[LAK] orthorhombic TiMo3N2 (No. 44) (remark: doubtful: it includes the strain energy of another functional's geometry): formation energy = -0.58 eV/atom
[GGA-PBEsol] rhombohedral ScLuO3 (No. 167) (remark: doubtful: it includes the strain energy of another functional's geometry): formation energy = -3.39 eV/atom